Task: estimate the HSE06 result for trigonal Sr2PdPtO6 in P312, trigonal (remark: doubtful: it includes the strain energy of another functional's geometry).
Answer: energy of mixing from SrPdO3 and SrPtO3 in the P6322 structure -1.490 meV/atom